First-principles data

Crystal  System  Theory  Remark  Result
the reaction Co(tmeda)(C2H4)Cl* → Co(tmeda)Cl* + C2H4* on Al/Co-terminated CoAl(110)  tmeda: tetramethylethylenediamine  rev-vdW-DF2  this method missed its lab check; a pose with a barely broken bond is lower  reaction barrier measured from the adsorbed reactant 0.63 eV
monoclinic P21/c ZrO2 with 6.25% cation-site Y doping and 1.56% of O sites vacant for charge compensation  epitaxially strained to the (001) plane of the polar phase at +2% biaxial strain, in its own lowest-energy orientation, single Zr30Y2O63 SQS  r2SCAN+rVV10  -  Z*(Y), mean 3.93 e; Z*(Zr), mean 5.26 e; Z*(O), mean -2.63 e
gaseous B(SH)3  name: tris(sulfanyl)borane  B2GP-PLYP-D3(BJ)//ωB97X-D3(BJ)  not checked against measurements; the ion is at best metastable  AEA -0.15 eV; VDE (anion) 0.90 eV
the gas-phase dissociation Me2NNH2 → NMe2 + NH2  parent molecule: 1,1-dimethylhydrazine  B2GP-PLYP-D3(BJ)//ωB97X-D3(BJ)  not checked against measurements  D_0 2.49 eV